Calculated properties

an Au(111) coating on β-gallia-type Al2O3(100) was studied in r2SCAN+rVV10, where its interfacial separation equals 2.98 Å. an Al(111) coating on Li-terminated LiAlO2(101) was studied in r2SCAN+rVV10, where its interfacial separation equals 2.00 Å. Within r2SCAN+rVV10, an Ir(111) coating on tetragonal zirconia-type ZrO2(101) is found to have an interfacial separation of 2.06 Å. a Cr(110) coating on Al2SiO5(101) was studied in r2SCAN+rVV10, where its interfacial separation equals 1.52 Å.